Computed values

With r2SCAN meta-GGA, we obtain for orthorhombic Au1 Pt1 V1 W1 (Pmmm, no. 47) a frequency of the lowest Γ-point optical mode (negative values denote imaginary frequencies) of 61.75 cm-1. With OFR2, we obtain for trigonal Hf2 N5 Ta1 W2 (P3m1, no. 156) a density of states within about 0.2 eV of the Fermi energy of 0.300 states/eV per atom.